amorphous SiO2 with 4.1 OH per nm², etch step (*O)2SiF2 + HF(g) → (*O)SiF3 + *OH (HF breaking the Si-O back bond), at a site where one Si atom starts bonded to F at 1.58, F at 1.58, O at 1.59, O at 1.61 Å, 1.45 nm² cell by transition-state theory on RPBE//r2SCAN+rVV10 (remark: r2SCAN+rVV10 missed its lab check on barriers; one patch of a glass that a learned potential made; one site of one small amorphous model; the surface is metastable, as it has a lower form) -> log10 k_ads→TS (s⁻¹) at 25 °C, adsorbed state as reactant -6.2, log10 k_ads→TS (s⁻¹) at 250 °C, adsorbed state as reactant 1.7, log10 k_ads→TS (s⁻¹) at 600 °C, adsorbed state as reactant 5.9